Within r2SCAN+SOC, Au replacing Si ($\mathrm{Au_{Si}}$) in Cu2 Mg1 Se4 Si1 in Pmn2$_{1}$, orthorhombic (substituted fraction x = 1/4) (remark: doubtful: it includes the strain energy of another functional's geometry) is found to have a substitution energy E$_{sub}$ of 2.49 eV.
The (110) surface of Ag1 Al3 in P4/nmm, tetragonal (6.1 Å slab) was studied in DFT (PBEsol), where its electron work function equals 4.48 eV.
The (11$\bar{2}$0) surface of Ca1 Cu1 Pd1 Zn1 in R3m, rhombohedral (8.5 Å slab) was studied in DFT (PBEsol), where its density of states within about 0.2 eV of the Fermi energy equals 0.469 states/eV per atom.
Within HSE06 hybrid DFT, Eu2 In1 Zn3 in Cm, monoclinic is found to have a mean atomic volume of 25.1 Å³ per atom.
Within PET-OMat-S (machine-learned potential), a neutral Hf-on-vanadium antisite ($\mathrm{Hf_{V}}$) in Hf2 Rh1 V3 in R$\bar{3}$m, rhombohedral (24 atoms per supercell, pure elements as reference) is found to have a formation energy of 0.79 eV.
A neutral missing Se atom ($\mathrm{v_{Se}}$) (2-fold site) in Ga1 In1 Se3 in C2/m, monoclinic (30 atoms per supercell, pure elements as reference) was studied in DFT-LDA (remark: doubtful: it includes the strain energy of another functional's geometry), where its formation energy equals 2.17 eV.
Within r2SCAN meta-GGA, La2SeSO2 in Cmc21 is found to have a calculated bandgap energy of 1.21 eV.
Ni3 Pu1 in R$\bar{3}$m, rhombohedral was studied in rVV10, where its density of states within about 0.4 eV of the Fermi energy equals 1.998 states/eV per atom, its spin polarization near the Fermi level equals 68.05 % and its highest spin magnetic moment among all atomic sites equals 4.521 μ_B.
Within PET-OMAD-S (machine-learned potential), Mg1 Pt3 Si1 Zn1 in R3m, rhombohedral is found to have a mean atomic volume of 15.5 Å³ per atom.
Within DFT (PBEsol), Al1 Nb5 in Cmmm, orthorhombic is found to have a formation energy per atom of -0.11 eV atom⁻¹.
A neutral missing S atom ($\mathrm{v_{S}}$) (site 1 of 10) in Nb1 S10 Sn3 Ti1 in P3m1, trigonal (45 atoms per supercell, pure elements as reference) was studied in DFT-LDA (remark: doubtful: it includes the strain energy of another functional's geometry), where its formation energy equals 1.75 eV.
Within r2SCAN meta-GGA, a (110)-oriented film of Ir1 Yb1 (thickness ≈ 12 Å, Ag substituted for the outermost Ir) is found to have a density of states within about 0.2 eV of the Fermi energy of 5.856 states/eV per atom.
Within r2SCAN+rVV10, the (10-11) surface of W6Ni7 in R-3m (12.1 Å film) is found to have an electron work function of 4.68 eV.
Within optB88-vdW, the (101) surface of Co2 Fe3 Pd1 in P4/mmm, tetragonal (10.4 Å slab) is found to have a density of states within about 0.2 eV of the Fermi energy of 0.759 states/eV per atom, a spin polarization near the Fermi level of -61.24 % and a highest spin magnetic moment among all atomic sites of 3.058 μ_B.
Within rSCAN, Ru replacing Ge ($\mathrm{Ru_{Ge}}$) in ilmenite-type MgGeO$_{3}$ in R$\bar{3}$, rhombohedral (x_Ru = 12.5%) is found to have a calculated energy of the lowest unoccupied state relative to the highest occupied state of 0.719 eV.
Within HSE12s, Mo1 O12 Ru1 Sr4 Ti2 in I4/mmm, tetragonal (remark: doubtful) is found to have a hole conductivity effective mass (directional harmonic mean) of 4.432 m_0.
Within r2SCAN meta-GGA, Ag12 Al1 Zn3 in P4/mmm, tetragonal is found to have a lattice parameter a of 4.069 Å and a unit-cell parameter c of 15.97 Å.
Within r2SCAN+SOC, Mo replacing Bi ($\mathrm{Mo_{Bi}}$) in Bi2 S1 Y3 in P$\bar{3}$m1, trigonal (substituted fraction x = 1/8) is found to have a density of states within about 0.4 eV of the Fermi energy of 0.361 states/eV per atom.
A neutral Ge-on-Si antisite in Sc3Ni4Ge2Si2 in Immm (33-atom cell, from the pure elements) was studied in DFT (PBEsol), where its formation energy equals 0.49 eV.
The (110) surface of Cu2 O1 in Cmcm, orthorhombic (13.1 Å slab) was studied in r2SCAN+rVV10, where its calculated minimum direct energy gap equals 0.665 eV. Measurements on bulk Cu2 O1 (Pn-3m) find a band gap of 2.2 eV (0 K).
Within HSE06 hybrid DFT, Mn replacing Ta ($\mathrm{Mn_{Ta}}$) in M-type LuTaO$_{4}$ (substituted fraction x = 1/4) is found to have a calculated largest gap near E$_{F}$ of 2.862 eV, a calculated energy of the lowest unoccupied state relative to the highest occupied state of 2.862 eV, a total spin magnetic moment of the cell of 2 μ_B and a highest spin magnetic moment among all atomic sites of 1.795 μ_B.
The (001) surface of Rh1 V1 in P2/m, monoclinic (6.5 Å slab) was studied in r2SCAN meta-GGA, where its density of states within about 0.2 eV of the Fermi energy equals 1.156 states/eV per atom.
Cl substituting for C in YMnC2 in P63/mmc (1 in 16) was studied in HSE06 hybrid DFT, where its density of states within about 0.4 eV of the Fermi energy equals 0.173 states/eV per atom, its spin polarization near the Fermi level equals -35.58 %, its total spin magnetic moment of the cell equals 26.73 μ_B and its highest spin magnetic moment among all atomic sites equals 3.759 μ_B.
Within rVV10, Bi replacing Se ($\mathrm{Bi_{Se}}$) (next to 2 Ta and 1 W) in S3 Se1 Ta1 W1 in P1, triclinic (substituted fraction x = 1/4) is found to have a substitution energy E$_{sub}$ of 1.67 eV.